DFT results

DFT-r2SCAN predicts that the H interstitial in monoclinic HfO₂ (space group P2₁/c, no. 14) (defect charge of +1) has a distance from H to O (the nearest O) of 0.98 Å, a stretching force constant between H and O (the nearest O) of 40.7 eV/Å², a distance from H to O (the 2nd nearest O) of 1.90 Å, a stretching force constant between H and O (the 2nd nearest O) of -0.9 eV/Å², a distance from H to O (the 3rd nearest O) of 2.28 Å and a stretching force constant between H and O (the 3rd nearest O) of -0.5 eV/Å².
DFT-r2SCAN gives H at the O position in wurtzite BeO (relaxed off-site H, interstitial–vacancy-like configuration, defect charge -1) a distance from H to O (the 3rd to 4th nearest O among the neighbors of H and of its starting site) of 2.03 Å, a stretching force constant between H and O (the 3rd to 4th nearest O among the neighbors of H and of its starting site) of 4.5 eV/Å², a distance from H to O (the 5th nearest O among the neighbors of H and of its starting site) of 2.14 Å, a stretching force constant between H and O (the 5th nearest O among the neighbors of H and of its starting site) of 3.4 eV/Å², a distance from H to Be (the 4th nearest Be among the neighbors of H and of its starting site) of 2.91 Å and a stretching force constant between H and Be (the 4th nearest Be among the neighbors of H and of its starting site) of 0.2 eV/Å².
DFT-PBEsol gives the H interstitial in rutile SnO₂ (defect charge of +1) a distance from H to O (the nearest O) of 1.01 Å, a stretching force constant between H and O (the nearest O) of 32.5 eV/Å², a distance from H to O (the 2nd nearest O) of 1.95 Å, a stretching force constant between H and O (the 2nd nearest O) of -2.1 eV/Å², a distance from H to O (the 3rd to 4th nearest O) of 2.34 Å and a stretching force constant between H and O (the 3rd to 4th nearest O) of -0.5 eV/Å².